Calculated properties

HISS predicts that FeCo2Ni (P4mm) has a density of states within about 0.2 eV of the Fermi level of 0.302 states/eV per atom, a spin polarisation near the Fermi level of -38.94 % and a largest spin moment on one atom of 3.189 μB.
HSE06 predicts that a slab model of the (010) surface of Ca3YZr2N6 (about 10 Å thick ({11-20} on the underlying hexagonal axes), with Sr for the outermost Ca) has a density of states within about 0.2 eV of the Fermi level of 0.396 states/eV per atom.